Calculated properties

| compound | symmetry | theory | result | observed |
|---|---|---|---|---|
| BaAu$_{2}$SnS$_{4}$ | I222 | r2SCAN | density 6.030 g/cm³; mean distance to the nearest neighbour 2.460 Å; lattice constant a 6.555 Å; lattice constant b 7.953 Å; lattice constant c 8.222 Å; mean distance from the S site to its 2 nearest neighbours 2.378 Å | BaAu2SnS4 (orthorhombic, C2221): density 6.34 g/cm³ (calculated from lattice parameters) |
| In$_{3}$Ga$_{2}$AlSb$_{6}$ | P$\bar{4}$m2 | r2SCAN | density 5.367 g/cm³; mean distance to the nearest neighbour 2.719 Å; lattice constant a 4.494 Å; lattice constant c 19.02 Å; mean distance from the Sb site to its 4 nearest neighbours 2.751 Å | - |
| Ge$_{2}$AlTaO$_{6}$ | R$\bar{3}$m | PBEsol | density 6.310 g/cm³; mean distance to the nearest neighbour 1.957 Å; lattice constant a 5.502 Å; lattice constant c 13.53 Å; mean distance from the Ge site to its 12 nearest neighbours 2.691 Å | - |
| Ti2Ir2BiSb | P-4m2 | HSE06 | density 11.46 g/cm³; mean distance to the nearest neighbour 2.663 Å; lattice constant a 4.362 Å; lattice constant c 6.176 Å; mean distance from the Ti site to its 4 nearest neighbours 2.672 Å | - |